Simulation summary

* Ca single atom + V_S(top) in free-standing 1H-NbS<sub>2</sub> monolayer: RPBE on rev-vdW-DF2 geometries (remark: the same calculation in r2SCAN+rVV10 missed its lab check) binding energy (at its deepest site, against the free atom, positive if bound) 3.93 eV, energy relative to the free atom (at the transition state for passing through) -0.14 eV, energy relative to an adatom on the pristine sheet (at its deepest site) 0.61 eV, energy relative to an adatom on the pristine sheet (at the transition state for passing through) 4.41 eV
* single Ta atom on suspended pristine single-layer 1H-MoS<sub>2</sub>, 6% biaxial tension applied: HSE06+rVV10 on r2SCAN+rVV10 geometries (remark: the same calculation in r2SCAN+rVV10 missed its lab check) binding energy (at its deepest site, against the free atom, positive if bound) 7.94 eV
* intermetallic RuAl in Pm-3m, no. 221, Ti_Al–Ti_Al defect pair, isostructural with CsCl, 108 sites per supercell, pair at 3.06 Å with a nominal site separation of 2.98 Å, coordination shells sharing 4 host atoms: RPBE on rescaled r2SCAN geometries (remark: not checked against measurements) binding energy (positive if they attract) -0.091 eV
* Ru in P6<sub>3</sub>/mmc, no. 194, Al_Ru–S_Ru defect pair, 96-atom host supercell: PBEsol on rescaled r2SCAN geometries (remark: the same calculation in r2SCAN missed its lab check on indium's pairs in Cu and Ag; the interaction reaches far, so further shells and periodic images may matter) binding energy (of the most stable configuration found, positive if they attract) 0.334 eV
* Nb in Im-3m, H-O pair (interstitial H and interstitial O), 108-site supercell, 3.74 Å apart, sharing 1 host neighbour, H beside 4 Nb, O beside 6 Nb: PBEsol on rescaled r2SCAN geometries (remark: not checked against measurements) binding energy (positive if they attract) 0.012 eV
* single Zr atom on freestanding 1H-WS<sub>2</sub> monolayer with two adjacent S vacancies in the top S layer: RPBE on r2SCAN+rVV10 geometries (remark: the same calculation in r2SCAN+rVV10 missed its lab check) binding energy (at its deepest site, against the free atom, positive if bound) 5.74 eV, energy relative to the free atom (at the transition state for passing through) -0.71 eV, energy relative to an adatom on the pristine sheet (at its deepest site) -3.99 eV, energy relative to an adatom on the pristine sheet (at the transition state for passing through) 1.05 eV
* Cu in Fm-3m, no. 225, Zn_Cu–Cl_Cu defect pair, 108-site cell, d<sub>pair</sub> = 2.87 Å, site-to-site distance 2.53 Å, 4 host neighbors in common: PBEsol on rescaled r2SCAN geometries (remark: the same calculation in r2SCAN missed its lab check on indium's pairs in Cu and Ag) binding energy (positive if they attract) 0.002 eV
* isolated Y atom on a suspended pristine 1H-MoTe<sub>2</sub> monolayer: HSE06+rVV10 on r2SCAN+rVV10 geometries (remark: the same calculation in r2SCAN+rVV10 missed its lab check; at its deepest site the atom has taken the place of one Mo, which it pushed off) binding energy (at its deepest site, against the free atom, positive if bound) 3.94 eV
* Ir in Fm-3m, no. 225, substitutional-interstitial Mn-C pair (Mn on the Ir site), separated by 2.05 Å, 4 host atoms adjacent to both, 5 Ir around C, 108-site supercell: PBEsol on rescaled r2SCAN geometries (remark: not checked against measurements; the functionals find different magnetic states) binding energy (positive if they attract) 0.380 eV
* free-standing 1H-WSe<sub>2</sub> monolayer with one top-face Se monovacancy and a single C atom on the sheet: RPBE-D3(0) on r2SCAN+rVV10 geometries (remark: barely checked against measurements) binding energy (at its deepest site, against the free atom, positive if bound) 7.31 eV
* NiSi in Pnma, As-F pair (As on Si's site and F off-centre on a vacant Si site), MnP type structure, 96-site supercell: r²SCAN (remark: not checked against measurements; may include binding to the vacancy beside F; the interaction reaches far, so further shells and periodic images may matter) binding energy (of the most stable configuration found, positive if they attract) 0.336 eV
* intermetallic NiAl in Pm-3m, no. 221, Cu_Ni–O_Ni pair (with O off-center), CsCl prototype, 108 atoms in the defect-free supercell: PBEsol on rescaled r2SCAN geometries (remark: not checked against measurements; may include binding to the vacancy beside O) binding energy (of the most stable configuration found, positive if they attract) 0.024 eV